Computed values

crystal; symmetry; measured; functional; formation energy [eV per atom]
VSbO4; P-421m; -; r2SCAN; -2.08
TiO2; I4/mmm; TiO2 (phase not stated): formation enthalpy = -944.7 kJ/mol (298 K); r2SCAN; -3.30